## AgAl3P2Se2 in P-4m2
PBEsol results
remark: doubtful
static dielectric constant: 10

## monoclinic ordered Ba₀.₈₇₅Sr₀.₁₂₅Si₂ in Pm, #6
PBEsol results
remark: doubtful
static dielectric constant: 21

## tetragonal GaO₂ScSe in P4mm, #99
PBEsol results
remark: doubtful
static dielectric constant: 15

## monoclinic Cd₂Cs₂Li₂SSe₃ in C2, #5
PBEsol results
static dielectric constant: 11